At the PET-OMat-S (machine-learned potential) level, the scandium selenide Sc$_{2}$Se in Pnma shows an average volume per atom of 20.6 Å3/atom.
According to PBEsol, Hf$_\text{Sc}$ in scandium molybdenum oxide Sc$_{3}$MoO$_{6}$ in R-3 (site fraction 1/12) (remark: doubtful: two programs disagree under PBEsol) has a total spin moment per cell of 11 Bohr magnetons.
At the HSE06 level, the (010) surface of Ca2AgGaN in P21/m (5.4 Å film) shows a D(E) averaged from about 0.2 eV below to about 0.2 eV above E$_{F}$ of 0.314 states/eV per atom.
At the HSE06 level, a (110)-oriented surface of Ti-Au-Zn compound TiAu$_{3}$Zn$_{2}$ in P4/mmm (film thickness 10.8 Å) shows a D(E) averaged from about 0.2 eV below to about 0.2 eV above E$_{F}$ of 0.340 states/eV per atom and a maximum site-projected spin moment of 1.459 Bohr magnetons.
According to PBEsol, Ag$_\text{Pd}$ (next to 2 Mn, 2 Ni and 8 Pd) in Mn-Pd-Ni compound MnPd$_{6}$Ni in P4/mmm (site fraction 1/24) has a ΔE$_{sub}$ of 0.27 eV.
According to r²SCAN, I$_\text{Te}$ (site 1 of 4) in Ge$_{4}$STe$_{3}$ in Cm (site fraction 1/12) has a ΔE$_{sub}$ of 0.90 eV.
At the MACE-MPA-0 (machine-learned potential) level, the (11-20) surface of CaNbO3 in R3c (11.1 Å film) shows a surface energy γ of 0.98 J m-2.
At the MGGAC level, the (11-20) surface of CsGaBiH in P3m1 (11.3 Å film) shows an electron affinity of 2.27 eV.
At the HSE06 level, YMn2Ga4 in I4/mmm (remark: doubtful: it includes the strain energy of another functional's geometry) shows a ΔH$_{f}$ of -0.32 eV/atom.
At the r2SCAN+SOC level, RaPo$_{3}$ in P4/mbm (remark: doubtful: the gap is so narrow that the bands may be crossed or inverted) shows a calculated electronic band gap of 0.05 eV.
At the r2SCAN-L level, neutral V$_\text{Rh}$ in scandium rhodium nickel boride ScRh$_{2}$NiB in P4/mmm (30-atom cell, μ$_{i}$ = μ$_{i}$(pure element)) (remark: doubtful: it includes the strain energy of another functional's geometry) shows a defect formation enthalpy ΔH$_{f}$ of 1.55 eV.
At the r²SCAN level, a (11-20)-oriented surface of Nb-W-Mo compound Nb$_{4}$W$_{2}$Mo$_{3}$ in P-3m1 (film thickness 9.0 Å) shows a D(E) averaged from about 0.2 eV below to about 0.2 eV above E$_{F}$ of 0.763 states/eV per atom.
According to DD-r2SCANH, tetragonal SrHfO$_{3}$ in I4/mcm has a calculated largest energy gap near the Fermi level of 6.548 eV and a calculated ε(lowest unoccupied) − ε(highest occupied) of 6.548 eV. As measured, SrHfO3 (cubic perovskite, Pm-3m) has a band gap of 6.1 eV.
According to r²SCAN, the Sr-Pd-Zn compound Sr$_{2}$PdZn in R3m has a cell parameter a of 4.427 Å and a unit cell dimension c of 23.65 Å.
At the rVV10 level, neutral v$_\text{O}$ in RbVOBr$_{4}$ in C2 (28-atom cell, μ$_{i}$ = μ$_{i}$(pure element)) shows a defect formation enthalpy ΔH$_{f}$ of 2.71 eV.
At the BEEF-vdW level, a thin (10-10)-oriented layer of Mg-Eu compound Mg$_{2}$Eu (roughly 11 angstroms thick) shows a magnetization M of 2.48 Bohr magnetons per atom.
At the r²SCAN level, a neutral Co vacancy in Mo2CoNi in I4/mmm (32-atom cell) shows an average nearest-neighbor outward relaxation at the defect site of -0.010 Å and a largest host-atom relaxation distance of 0.083 Å.
At the PBEsol level, K$_{2}$HfH$_{2}$F$_{4}$ in Amm2 (remark: doubtful) shows a hole effective mass m$_{h}$* harmonically averaged over directions of 3.065 m_e.
According to PET-OMat-S (machine-learned potential), La5As4Bi in R-3m has an isotropic shear modulus μ (Hill approximation) of 32.19 GPa, a Young's modulus E in the Hill approximation of 81.81 GPa, an elastic tensor component C$_{11}$ of 98.84 GPa, an elastic tensor component C$_{12}$ of 35.11 GPa, an elastic tensor component C$_{13}$ of 44.01 GPa and an elastic tensor component C$_{33}$ of 90.89 GPa.
According to r²SCAN, a (100)-oriented surface of PuOBr in P4/nmm (film thickness 4.0 Å) has an electron affinity of 3.58 eV.
At the HSE06 level, Ta$_\text{W}$ (site 2 of 3) in W$_{3}$MoSe$_{3}$Te$_{5}$ in Cm (site fraction 1/6) (remark: doubtful) shows a total spin moment per cell of 0.000 Bohr magnetons and a maximum site-projected spin moment of 0.000 Bohr magnetons.
At the HSE12 level, ZnNa$_{2}$SiSe$_{4}$ in Fmm2 shows a calculated electronic band gap of 2.37 eV.
At the PBEsol level, the (110) surface of Sc5Ru4Rh in P4/mmm (4.5 Å film) shows a D(E) averaged from about 0.2 eV below to about 0.2 eV above E$_{F}$ of 0.837 states/eV per atom.
According to r²SCAN, the (001) surface of Ni8Te in I4/mmm (5.4 Å film) has a calculated electronic band gap of 0.00 eV.
At the MS2 level, Ti$_{3}$Pd$_{2}$PtGe$_{2}$Si in Amm2 (remark: doubtful: it includes the strain energy of another functional's geometry) shows an enthalpy of mixing ΔH$_{mix}$ from the P-62m end members Ti$_{3}$Pd$_{3}$Ge$_{2}$Si and Ti$_{3}$Pt$_{3}$Ge$_{2}$Si of -4.391 meV atom⁻¹.
At the HSE06 level, Pb substituting for Sn in SrSnO3 in R-3c (1 in 8) (remark: doubtful: it includes the strain energy of another functional's geometry) shows a ΔE$_{sub}$ of 3.03 eV.
According to r2SCAN+rVV10, a (110)-oriented surface of Y-Sc-Cu compound YSc$_{2}$Cu in Cmcm (film thickness 4.2 Å) has a work function of 3.09 eV.
At the rMS-RPBEl level, the (010) surface of TaWMo2 in Immm (4.5 Å film) (remark: doubtful: it includes the strain energy of another functional's geometry) shows a surface energy γ of 3.00 J m-2.
At the r²SCAN level, a (101)-oriented surface of Co-Pt-Ni compound CoPt$_{4}$Ni in P4/mmm (film thickness 10.5 Å) shows a D(E) averaged from about 0.2 eV below to about 0.2 eV above E$_{F}$ of 0.754 states/eV per atom, a spin polarization ratio near the Fermi energy of -44.05 % and a maximum site-projected spin moment of 2.285 Bohr magnetons.
According to LDA, a (110)-oriented surface of zirconium niobium oxide ZrNbO$_{4}$ in I4$_{1}$md (film thickness 4.8 Å) (remark: doubtful: it includes the strain energy of another functional's geometry) has a surface energy γ of 1.43 J m-2.
At the r²SCAN level, the (10-11) surface of LaMn6Sn4Ge2 in P6/mmm (4.1 Å film) (remark: doubtful) shows a surface energy γ of 0.95 J m-2.
At the r²SCAN level, neutral Al$_\text{Ga}$ (site 2 of 3) in indium gallium aluminum nitride In$_{2}$Ga$_{3}$Al$_{3}$N$_{8}$ in Cm (32-atom cell, μ$_{i}$ = μ$_{i}$(pure element)) shows a defect formation enthalpy ΔH$_{f}$ of -1.90 eV.